Compound & Space group & Method & Real part ε$_1$ of the complex permittivity for 633 nm light & Imaginary part of the relative permittivity at 633 nm \\
\hline
Pd4CuSb2 & P4/mmm & DFT (r2SCAN) & -5.1 & 6.4 \\
SrMg$_2$ZnSn intermetallic & I4mm, #107 & DFT (r2SCAN) & -7.8 & 26 \\
CsNa3Hg & P21/m & DFT (r2SCAN) & -8.2 & 5.5 \\
ThCr2Si2-type BaRh$_2$As$_2$ & - & DFT (r2SCAN) & 4.6 & 11 \\
Hf$_3$InC (hafnium indium carbide) & Cmcm, #63 & DFT (r2SCAN) & 7.7 & 18 \\
ErFe₂Ge₂ & I4/mmm & DFT (r2SCAN) & -0.85 & 16 \\
NbZnGa intermetallic & P4/nmm, #129 & DFT (r2SCAN) & 7.0 & 21 \\
Hf$_3$Ni$_2$Si$_3$ (hafnium nickel silicide) & Cmcm, #63 & DFT (r2SCAN) & 5.6 & 18 \\
La$_3$Mg$_2$Pd$_3$ intermetallic & P6$_3$/mcm, #193 & DFT (r2SCAN) & -4.3 & 16 \\
MgZrInAl intermetallic & Pmmm, #47 & DFT (r2SCAN) & 6.7 & 23 \\
Ti6C5 & C2/m & DFT (r2SCAN) & 9.2 & 19 \\
SrCu$_3$Sb$_2$ (strontium copper antimonide) & C2/m, #12 & DFT (r2SCAN) & 8.2 & 15 \\
La$_3$Cu$_4$Al$_2$ intermetallic & C2/m, #12 & DFT (r2SCAN) & -9.7 & 17 \\
Y$_3$Ru$_2$Si$_3$ (yttrium ruthenium silicide) & Cmcm, #63 & DFT (r2SCAN) & 4.2 & 14 \\
MoNiB & P21/m & DFT (r2SCAN) & 6.0 & 32 \\
WMo intermetallic & C2/m, #12 & DFT (r2SCAN) & 4.1 & 30 \\
hexagonal C40 titanium disilicide & - & DFT (r2SCAN) & 2.7 & 18 \\
Ba$_3$Pd$_4$Cu$_4$ intermetallic & I$\bar{4}$3m, #217 & DFT (r2SCAN) & -3.5 & 21 \\
LaCu$_2$In$_2$ intermetallic & C2/m, #12 & DFT (r2SCAN) & -2.5 & 21 \\
La$_2$RuZn$_3$ intermetallic & R$\bar{3}$m, #166 & DFT (r2SCAN) & -3.3 & 23 \\
SrFe$_2$Ga$_9$ intermetallic & P6/mmm, #191 & DFT (r2SCAN) & 19 & 37 \\
ZrPd$_4$Sb (zirconium palladium antimonide) & Cmmm, #65 & DFT (r2SCAN) & 7.0 & 21 \\
Mg5In5Sn2 & C2/m & DFT (r2SCAN) & -33 & 29 \\
URu₃B₂ & P6/mmm & DFT (r2SCAN) & 5.5 & 30 \\
Ba$_2$MgIn$_2$Sb$_4$ (barium magnesium indium antimonide) & C2/m, #12 & r2SCAN+rVV10 & 14 & 11 \\
Sr$_4$GaAs$_4$ (strontium gallium arsenide) & P4$_2$/nmc, #137 & r2SCAN+rVV10 & 7.6 & 2.7 \\
La$_6$CoRhIr$_2$ intermetallic & R3, #146 & DFT (r2SCAN) & 2.2 & 18 \\
In2Ga9Sn & P4/mmm & DFT (r2SCAN) & -54 & 22 \\
BaIrP & Cmce & DFT (r2SCAN) & 8.2 & 14 \\
Fe6Ge2B & P-62m & DFT (r2SCAN) & -2.2 & 27 \\
W$_2$MnB$_2$ (tungsten manganese boride) & Immm, #71 & DFT (r2SCAN) & 1.2 & 26 \\
Y$_3$MgNi$_2$ intermetallic & P4/mmm, #123 & DFT (r2SCAN) & -1.1 & 12 \\